Ni₃Bi₄ in No. 12 was studied in SevenNet-l3i5 (machine-learned potential), where its lowest optical phonon at the zone centre (negative if imaginary) equals 55.98 cm⁻¹.